DFT results

| Formula | Space group | Case | Method | E_surf [J m⁻²] |
|---|---|---|---|---|
| Mn-Fe-Ga compound MnFe4Ga | P-1 | (1 2 -2) surface plane | DFT-r2SCAN | 2.04 |